{"formula": "monoclinic HfO2", "sg": "P2_1/c", "case": "Ni at the Hf position, charge -2, spin 1, about C1 symmetry, nucleus: O with 2 Hf at 2.00 to 2.06 Å and 1 Ni at 2.09 Å, 2.09 Å from the atom with the most spin", "xc": "HSE06", "isotropic hyperfine interaction with the oxygen-17 nucleus [MHz]": -20.4, "anisotropic part b of the ¹⁷O hyperfine interaction (A∥ = a_iso + 2b) [MHz]": -3.67, "¹⁷O quadrupole coupling constant [MHz]": -1.71, "asymmetry parameter η": 0.48, "site spin magnetisation (Voronoi-cell integration) [electrons]": 0.034, "atomic s spin population ρ_s (PAW sphere) [electrons]": 0.005}
{"formula": "m-O2Zr", "case": "O–O complex (O_i–O_i), charge +1, spin 1/2, about C1 symmetry, nucleus: O with 1 O at 1.45 Å and 3 Zr at 2.19 to 2.30 Å, part of the defect, 4.73 Å from the atom with the most spin", "xc": "HSE06", "isotropic hyperfine interaction with the oxygen-17 nucleus [MHz]": 0.07, "anisotropic part b of the ¹⁷O hyperfine interaction (A∥ = a_iso + 2b) [MHz]": -0.07, "¹⁷O quadrupole coupling constant [MHz]": -17.8, "asymmetry parameter η": 0.17, "site spin magnetisation (Voronoi-cell integration) [electrons]": 0.000}
{"formula": "alpha-quartz O2Si", "sg": "P3_221", "case": "Ge–O complex (Ge_Si–O_i), charge +1, spin 1/2, about C1 symmetry, nucleus: O with 1 Si at 1.64 Å and 1 Ge at 1.70 Å, 2.63 Å from the atom with the most spin", "xc": "HSE06", "isotropic hyperfine interaction with the oxygen-17 nucleus [MHz]": -7.20, "anisotropic part b of the ¹⁷O hyperfine interaction (A∥ = a_iso + 2b) [MHz]": -4.66, "¹⁷O quadrupole coupling constant [MHz]": -7.23, "asymmetry parameter η": 0.26, "site spin magnetisation (Voronoi-cell integration) [electrons]": 0.023, "atomic s spin population ρ_s (PAW sphere) [electrons]": 0.001}
{"formula": "sapphire (Al2O3)", "case": "vacancy on the O sublattice, charge +1, spin 1/2, about C2 symmetry, nucleus: O with 4 Al at 1.84 to 2.01 Å, 1.95 Å from the atom with the most spin, mean of 2 alike", "xc": "DD-PBE0 on HSE06 geometries", "isotropic hyperfine interaction with the oxygen-17 nucleus [MHz]": -26.6, "anisotropic part b of the ¹⁷O hyperfine interaction (A∥ = a_iso + 2b) [MHz]": -4.40, "¹⁷O quadrupole coupling constant [MHz]": 2.93, "site spin magnetisation (Voronoi-cell integration) [electrons]": 0.029}
{"formula": "rutile TiO2", "sg": "P42/mnm", "case": "vacancy of Ti, charge -3, spin 1/2, about C1 symmetry, nucleus: O with 3 Ti at 1.89 to 2.06 Å, 2.83 Å from the atom with the most spin", "xc": "HSE06", "remark": "this charge is never the stable one", "isotropic hyperfine interaction with the oxygen-17 nucleus [MHz]": -4.03, "anisotropic part b of the ¹⁷O hyperfine interaction (A∥ = a_iso + 2b) [MHz]": -3.92, "¹⁷O quadrupole coupling constant [MHz]": 1.79, "asymmetry parameter η": 0.76, "site spin magnetisation (Voronoi-cell integration) [electrons]": 0.021, "atomic s spin population ρ_s (PAW sphere) [electrons]": 0.001}
{"formula": "hafnon (HfO4Si)", "case": "H–H complex (H_i–H_i), charge -1, spin 1/2, about C2 symmetry, nucleus: O with 1 Si at 1.63 Å and 2 Hf at 2.16 to 2.22 Å, 2.4 Å from the atom with the most spin, mean of 2 alike", "xc": "PBEsol on HSE06 geometries", "remark": "this charge is never the stable one", "isotropic hyperfine interaction with the oxygen-17 nucleus [MHz]": -24.2, "anisotropic part b of the ¹⁷O hyperfine interaction (A∥ = a_iso + 2b) [MHz]": -3.61, "¹⁷O quadrupole coupling constant [MHz]": -2.64, "site spin magnetisation (Voronoi-cell integration) [electrons]": 0.025}
{"formula": "monoclinic Ga2O3", "case": "O–O complex (O_i–O_i), charge +1, spin 1/2, about C1 symmetry, nucleus: O with 3 Ga at 1.84 to 1.94 Å, 2.69 Å from the atom with the most spin", "xc": "HSE06", "remark": "this charge is never the stable one", "isotropic hyperfine interaction with the oxygen-17 nucleus [MHz]": -2.70, "anisotropic part b of the ¹⁷O hyperfine interaction (A∥ = a_iso + 2b) [MHz]": -2.84, "¹⁷O quadrupole coupling constant [MHz]": 6.22, "asymmetry parameter η": 0.37, "site spin magnetisation (Voronoi-cell integration) [electrons]": 0.013, "site-projected net spin of p character (PAW sphere) [electrons]": 0.012}
{"formula": "monoclinic GaInO4Zn", "sg": "P2/m", "case": "Si–vacancy complex (Si_Ga–V_Zn), Ga and Zn ordered in rows, charge 0, spin 1/2, about C1 symmetry, nucleus: O with 3 In at 2.09 to 2.10 Å, 3.07 Å from the atom with the most spin", "xc": "r²SCAN on HSE06 geometries", "remark": "this charge is never the stable one; in a test radical the isotropic part was over 25% off the all-electron value", "isotropic hyperfine interaction with the oxygen-17 nucleus [MHz]": -14.2, "anisotropic part b of the ¹⁷O hyperfine interaction (A∥ = a_iso + 2b) [MHz]": -10.4}
{"formula": "HfZrO4", "sg": "Pc", "case": "Al on Hf's site, polar orthorhombic phase, Hf and Zr in alternate (001) planes, charge 0, spin 1/2, about C1 symmetry, nucleus: O with 1 Al at 1.97 Å, 1 Zr at 2.40 Å and 1 Hf at 2.44 Å, with the most spin", "xc": "PBEsol on HSE06 geometries", "remark": "a lower, rearranged state exists", "isotropic hyperfine interaction with the oxygen-17 nucleus [MHz]": -26.9, "anisotropic part b of the ¹⁷O hyperfine interaction (A∥ = a_iso + 2b) [MHz]": -92.2, "¹⁷O quadrupole coupling constant [MHz]": -9.04, "site spin magnetisation (Voronoi-cell integration) [electrons]": 0.619}
{"formula": "bixbyite In2O3", "case": "C–vacancy complex (C_O–V_O), charge +1, spin 1/2, about C1 symmetry, nucleus: O with 4 In at 2.16 to 2.21 Å, 2.93 Å from the atom with the most spin", "xc": "r²SCAN on HSE06 geometries", "remark": "this charge is never the stable one; in a test radical the isotropic part was over 25% off the all-electron value", "isotropic hyperfine interaction with the oxygen-17 nucleus [MHz]": -25.9, "anisotropic part b of the ¹⁷O hyperfine interaction (A∥ = a_iso + 2b) [MHz]": -7.92}
{"formula": "4H-SiC", "sg": "P63mc", "case": "As on Si's site next to interstitial O, 4H polytype, charge 0, spin 1/2, on the quasi-cubic site of Si, about C1 symmetry, nucleus: O with 1 C at 1.38 Å and 2 Si at 1.63 to 2.06 Å, part of the defect, 1.63 Å from the atom with the most spin", "xc": "HSE06", "remark": "this charge is never the stable one; probably depends on the cell's size", "isotropic hyperfine interaction with the oxygen-17 nucleus [MHz]": -41.1, "anisotropic part b of the ¹⁷O hyperfine interaction (A∥ = a_iso + 2b) [MHz]": -0.42, "¹⁷O quadrupole coupling constant [MHz]": -9.13, "asymmetry parameter η": 0.34, "site spin magnetisation (Voronoi-cell integration) [electrons]": 0.010, "atomic s spin population ρ_s (PAW sphere) [electrons]": 0.004}
{"formula": "wurtzite OZn", "sg": "P6_3mc", "case": "Co at the Zn position, charge 0, spin 3/2, about C3v symmetry, nucleus: O with 4 Zn at 1.97 to 1.98 Å, 4.98 Å from the atom with the most spin, mean of 9 alike", "xc": "DD-PBE0 on HSE06 geometries", "isotropic hyperfine interaction with the oxygen-17 nucleus [MHz]": -0.42, "anisotropic part b of the ¹⁷O hyperfine interaction (A∥ = a_iso + 2b) [MHz]": -0.15, "¹⁷O quadrupole coupling constant [MHz]": 0.07, "site spin magnetisation (Voronoi-cell integration) [electrons]": 0.001}
{"formula": "alpha-quartz GeO2", "case": "vacancy on the Ge sublattice, charge -1, spin 1/2, about C1 symmetry, nucleus: O with 1 O at 1.45 Å and 1 Ge at 1.81 Å, part of the defect, 2.9 Å from the atom with the most spin", "xc": "DD-PBE0 on HSE06 geometries", "remark": "this charge is never the stable one", "isotropic hyperfine interaction with the oxygen-17 nucleus [MHz]": -2.47, "anisotropic part b of the ¹⁷O hyperfine interaction (A∥ = a_iso + 2b) [MHz]": -1.14, "¹⁷O quadrupole coupling constant [MHz]": -18.6, "site spin magnetisation (Voronoi-cell integration) [electrons]": 0.005}
{"formula": "antiferrodistortive O3SrTi", "case": "Al at the Ti position, charge 0, spin 1/2, about C1 symmetry, nucleus: O with 2 Ti at 1.95 to 2.01 Å and 2 Sr at 2.64 to 2.65 Å, 2.72 Å from the atom with the most spin", "xc": "r²SCAN on HSE06 geometries", "remark": "this charge is never the stable one; some of the distortion may be the host's own; in a test radical the isotropic part was over 25% off the all-electron value", "isotropic hyperfine interaction with the oxygen-17 nucleus [MHz]": -12.1, "anisotropic part b of the ¹⁷O hyperfine interaction (A∥ = a_iso + 2b) [MHz]": -13.3}
{"formula": "A-type La2O3", "case": "C at the La position, charge +3, spin 1, about C1 symmetry, nucleus: O with 5 La at 2.70 to 2.79 Å and 2 O at 2.94 to 2.99 Å, with the most spin", "xc": "r²SCAN on HSE06 geometries", "remark": "a lower, rearranged state exists; not fully relaxed; in a test radical the isotropic part was over 25% off the all-electron value", "isotropic hyperfine interaction with the oxygen-17 nucleus [MHz]": -43.5, "anisotropic part b of the ¹⁷O hyperfine interaction (A∥ = a_iso + 2b) [MHz]": -58.9}